DFT results

r²SCAN molecular dynamics predicts that one impact of a neutral 50 eV Ar atom on HfO2(-111) (monoclinic, clean surface) (incident along the normal, aimed at a point 0.1 Å from the highest Hf atom, on a line that passes 1.69 Å from O at the top and 0.10 Å from Hf 0.9 Å below the top, slab at 0 K, depths below the host's highest atom, negative above it) (remark: the pseudopotentials make the closest collision's repulsion too high; one trajectory, not a mean) has a substrate kinetic energy Ek at 0.8 fs of 0.00 eV, a substrate kinetic energy Ek at 5 fs of 0.00 eV, a substrate kinetic energy Ek at 9.2 fs of 0.00 eV, a substrate kinetic energy Ek at 13.4 fs of 0.02 eV, a substrate kinetic energy Ek at 17.7 fs of 0.26 eV and a substrate kinetic energy Ek at 22.8 fs of 6.76 eV.
r²SCAN molecular dynamics gives one impact of a neutral 6.8 eV Xe atom on clean (111) surface of platinum (30° off normal, 0 K slab, initial line of flight 0.68 and 1.95 Å from two Pt atoms of the top layer, depth z positive into the slab from the outermost host atom) (remark: one trajectory, not a mean) a substrate kinetic energy Ek at 354.2 fs of 2.23 eV.
r²SCAN molecular dynamics predicts that one impact of a neutral 14 eV Ar atom on graphite cut parallel to the (0001) plane (60° off normal, 0 K slab, initial line of flight 1.42 and 1.17 Å from two C atoms of the top layer, depth z positive into the slab from the outermost host atom) (remark: one trajectory, not a mean) has a substrate kinetic energy Ek at 1.3 fs of 0.00 eV, a substrate kinetic energy Ek at 9.2 fs of 0.00 eV, a substrate kinetic energy Ek at 17.1 fs of 0.01 eV, a substrate kinetic energy Ek at 25.1 fs of 0.05 eV, a substrate kinetic energy Ek at 33.3 fs of 0.17 eV and a substrate kinetic energy Ek at 42 fs of 0.52 eV.
r²SCAN molecular dynamics predicts that one impact of a neutral 8 eV He atom on clean (100) surface of tungsten (incidence: normal, impact parameters: 1.18 Å (first-layer W) and 1.37 Å (W, 1.5 Å deep), slab temperature: 0 K, depth origin: topmost host atom, positive downward) (remark: one trajectory, not a mean) has a substrate kinetic energy Ek at 0.7 fs of 0.00 eV, a substrate kinetic energy Ek at 4 fs of 0.00 eV, a substrate kinetic energy Ek at 7.3 fs of 0.00 eV, a substrate kinetic energy Ek at 10.8 fs of 0.00 eV, a substrate kinetic energy Ek at 14.6 fs of 0.03 eV and a substrate kinetic energy Ek at 19.1 fs of 0.13 eV.
r²SCAN molecular dynamics predicts that one impact of a neutral 25 eV Ar atom on 1L-MoS2 (incident along the normal, aimed at a point 0.1 Å from the highest Mo atom, on a line that passes 1.77 Å from S at the top and 1.80 Å from S at the top, slab at 0 K, depths below the host's highest atom, negative above it) (remark: one trajectory, not a mean) has a substrate kinetic energy Ek at 164.4 fs of 9.44 eV and a substrate kinetic energy Ek at 374.3 fs of 6.15 eV.
r²SCAN molecular dynamics gives one impact of a neutral 25 eV He atom on dimerized Si(100) (2×1) with a single H chemisorbed on every dimer atom (incident along the normal, on a line that passes 1.92 Å from Si 1.2 Å below the top and 0.14 Å from Si 2.5 Å below the top, slab at 0 K, depths below the host's highest atom, negative above it) (remark: the pseudopotentials make the closest collision's repulsion too low; one trajectory, not a mean) a substrate kinetic energy Ek at 76.1 fs of 1.26 eV.
r²SCAN molecular dynamics predicts that one impact of a neutral 15 eV Ar atom on rearranged form of amorphous SiO2 with F (incident along the normal, aimed at a point 0.1 Å from the middle of the widest gap between the top atoms, on a line that passes 1.84 Å from F 0.5 Å below the top and 1.56 Å from O 1.2 Å below the top, slab at 0 K, depths below the host's highest atom, negative above it) (remark: the total energy wasn't well conserved; one trajectory, not a mean; a learned potential made the glass) has a substrate kinetic energy Ek at 1.3 fs of 0.00 eV, a substrate kinetic energy Ek at 8.9 fs of 0.00 eV, a substrate kinetic energy Ek at 16.6 fs of 0.02 eV, a substrate kinetic energy Ek at 24.7 fs of 0.41 eV, a substrate kinetic energy Ek at 33.7 fs of 2.15 eV and a substrate kinetic energy Ek at 43.4 fs of 2.86 eV.
r²SCAN molecular dynamics predicts that one impact of a neutral 25 eV Ar atom on Si3N4 (amorphous, rearranged, with NH2 and NH) (normally incident, aimed 1.12 Å from N at depth 4.2 Å and 0.41 Å from Si at depth 5.2 Å, substrate temperature 0 K, depths relative to the highest substrate atom, negative above it) (remark: the total energy wasn't well conserved; one trajectory, not a mean; a learned potential made the glass) has a substrate kinetic energy Ek at 37.5 fs of 1.05 eV, a substrate kinetic energy Ek at 41.9 fs of 3.44 eV, a substrate kinetic energy Ek at 71.9 fs of 7.75 eV, a substrate kinetic energy Ek at 127.4 fs of 9.30 eV, a substrate kinetic energy Ek at 184.4 fs of 6.10 eV and a substrate kinetic energy Ek at 233.9 fs of 6.69 eV.